Simulation summary

Y2IrNi3As4 (space group P-4m2), Pb substituting for As (site 1 of 3), 1 in 16 by PBEsol => energy of substitution 1.97 eV
cubic ZnSc2O4 (space group Fd-3m), Cu_Zn center, 1 in every 4 substituted by r2SCAN => energy of substitution 2.73 eV